crystal & symmetry & case & method & remark & result \\
\hline
Ni3Ru4 & - & thin film exposing the (100) face, about 8 Å thick ({221} on the underlying cubic axes), with Rh for the outermost Ru & LDA & - & density of states within about 0.2 eV of the Fermi level 1.510 states/eV per atom \\
GaRhFeRu & No. 216 & (110) face, 6.3 Å film & GGA-PBEsol & - & density of states within about 0.2 eV of the Fermi level 1.081 states/eV per atom; spin polarisation near the Fermi level 10.99 %; largest spin moment on one atom 3.027 μB \\
Sn3TiSr & No. 194 & (11-20) face, 3.5 Å film & HSE & - & density of states within about 0.2 eV of the Fermi level 0.802 states/eV per atom \\
Al3Ag & No. 129 & (001) face, 15.8 Å film & r2SCAN+SOC & - & density of states within about 0.2 eV of the Fermi level 0.345 states/eV per atom \\
ZnAu2Y3 & - & thin film exposing the (110) face, about 13 Å thick & GGA-PBEsol & - & density of states within about 0.2 eV of the Fermi level 0.794 states/eV per atom \\
Au4HfSc & - & thin film exposing the (010) face, about 9 Å thick ({100} on the underlying tetragonal axes), with Ag for the outermost Au & WC & - & density of states within about 0.2 eV of the Fermi level 0.461 states/eV per atom \\
W2Ti & No. 139 & (001) face, 14.2 Å film & MVS & - & density of states within about 0.2 eV of the Fermi level 0.998 states/eV per atom \\
Pd2AgSn4 & R-3m & (10-11) surface, 3.7 Å film & r2SCAN+D3(BJ) & doubtful & density of states within about 0.2 eV of the Fermi level 0.679 states/eV per atom \\
thorium monoantimonide & No. 221 & (110) face, 10.8 Å film & r²SCAN & - & density of states within about 0.2 eV of the Fermi level 0.847 states/eV per atom \\
CoMgK2H6 & No. 164 & (11-20) face, 5.7 Å film & r²SCAN & - & density of states within about 0.2 eV of the Fermi level 0.430 states/eV per atom \\
Co7Ga3 & C2/m & (010) surface, 6.0 Å film & r²SCAN & - & density of states within about 0.2 eV of the Fermi level 0.529 states/eV per atom; spin polarisation near the Fermi level -40.60 %; largest spin moment on one atom 2.104 μB \\
ScHf4Rh5 & P4/mmm & (101) surface, 12.6 Å film & GGA-PBEsol & - & density of states within about 0.2 eV of the Fermi level 0.858 states/eV per atom \\
MgLa2Pt2Al3 & Cm & (010) surface, 10.8 Å film & GGA-PBEsol & - & density of states within about 0.2 eV of the Fermi level 0.650 states/eV per atom \\
GaZnAu2La & No. 119 & - & HSE & - & density of states within about 0.2 eV of the Fermi level 0.533 states/eV per atom \\
Co6V7 & No. 166 & (10-11) face, 8.0 Å film & LDA & - & density of states within about 0.2 eV of the Fermi level 1.515 states/eV per atom \\
PdZrSb2 & - & (100) film, about 8 Å thick (on the ordered crystal's own axes), with Sn for the outermost Sb & HSE & - & density of states within about 0.2 eV of the Fermi level 0.536 states/eV per atom \\